First-principles data

With BEEF-vdW, we obtain for Al<sub>5</sub>Ag<sub>3</sub> [Cm] a DOS within ~0.2 eV of E<sub>F</sub> of 0.266 states/eV per atom.

With mBEEF, we obtain for a (001)-oriented slab of In<sub>2</sub>Ni<sub>2</sub>Sr (~10 Å thick, indexed on the ordered crystal's axes, outermost In replaced by Tl) (remark: doubtful) a DOS within ~0.2 eV of E<sub>F</sub> of 0.678 states/eV per atom.

With r²SCAN+SOC, we obtain for the (100) surface of AuAg4In [Cmmm] (8.2 Å film) (remark: doubtful) a DOS within ~0.2 eV of E<sub>F</sub> of 0.303 states/eV per atom.

Calculations on a (100)-oriented slab of Pd<sub>2</sub>SrSi<sub>2</sub> (thickness ≈ 8 Å, Pt substituted for the outermost Pd) with HISS+SOC yield a DOS within ~0.2 eV of E<sub>F</sub> of 0.324 states/eV per atom.

With r²SCAN, we obtain for a (110)-oriented AlCoIrMg surface [F-43m] (12.6 Å thin film) a DOS within ~0.2 eV of E<sub>F</sub> of 0.434 states/eV per atom, a spin polarization near the Fermi level of -32.80 % and a maximum local spin moment of 1.667 μ_B.

Calculations on In<sub>4</sub>AgMg<sub>5</sub> [P4/mmm] with r²SCAN yield a DOS within ~0.2 eV of E<sub>F</sub> of 0.354 states/eV per atom.

With r²SCAN, we obtain for a (100)-oriented PtTiBa surface [P4/nmm] (11.3 Å thin film) a DOS within ~0.2 eV of E<sub>F</sub> of 1.412 states/eV per atom.

With LDA, we obtain for a (010)-oriented slab of Sn<sub>2</sub>In<sub>3</sub>Mg (thickness: approx. 14 Å, indexing: ordered cell) (remark: doubtful) a DOS within ~0.2 eV of E<sub>F</sub> of 0.523 states/eV per atom.

With HSE06, we obtain for the (010) surface of Ba2IrPdIn4 [Amm2] (4.5 Å film) a DOS within ~0.2 eV of E<sub>F</sub> of 0.376 states/eV per atom.

Calculations on AlTa [P6<sub>3</sub>/mmc] with PBEsol yield a DOS within ~0.2 eV of E<sub>F</sub> of 0.480 states/eV per atom and a Fermi-surface average of v<sub>F</sub> of 5.932 10⁵ m/s.

Calculations on the (110) surface of Y4RuCu3 [P4/mmm] (12.0 Å film) with PBEsol yield a DOS within ~0.2 eV of E<sub>F</sub> of 0.859 states/eV per atom.

With TM, we obtain for a (100)-oriented Hf<sub>2</sub>ScSi<sub>2</sub> surface [P4/mbm] (14.0 Å thin film) a DOS within ~0.2 eV of E<sub>F</sub> of 1.085 states/eV per atom.

Calculations on Pd<sub>2</sub>ZrSi<sub>2</sub> [Cmc2<sub>1</sub>] with HSE06 yield a DOS within ~0.2 eV of E<sub>F</sub> of 0.306 states/eV per atom.

With PBEsol, we obtain for a (100)-oriented slab of Ir<sub>8</sub>Fe<sub>3</sub> (≈8-Å-thick layer, film plane {510} in the underlying cubic frame, outermost Ir exchanged for Rh) a DOS within ~0.2 eV of E<sub>F</sub> of 1.298 states/eV per atom, a spin polarization near the Fermi level of -1.68 % and a maximum local spin moment of 2.733 μ_B.

Calculations on the (001) surface of ScNi8P2 [C2/m] (6.7 Å film) with HSE06 yield a DOS within ~0.2 eV of E<sub>F</sub> of 0.364 states/eV per atom.

With LDA, we obtain for a (100)-oriented Rh<sub>4</sub>Cr<sub>3</sub>Mo surface [I4/mmm] (5.6 Å thin film) (remark: not the ground state; doubtful) a DOS within ~0.2 eV of E<sub>F</sub> of 1.320 states/eV per atom, a spin polarization near the Fermi level of 5.01 % and a maximum local spin moment of 2.621 μ_B.